{"compound": "TlMg7Be8S16", "space_group": "P-4", "method": "r2SCANh", "formation energy [eV per atom]": -1.30}
{"compound": "Li₂ZnSiS₄", "space_group": "Pmn2₁, No. 31", "method": "r2SCAN+rVV10", "shear modulus of elasticity [GPa]": 22, "elastic modulus [GPa]": 57}